First-principles data

When one Mg adatom on free-standing monolayer 1T-PtSe₂ with one Pt vacancy (at the transition state for passing through) is calculated with r²SCAN+rVV10 (remark: the spin state depends on the k-mesh), the Hirshfeld spin population of Mg, N↑ − N↓ is 0.07 μB and the total magnetisation is 0.0 μB.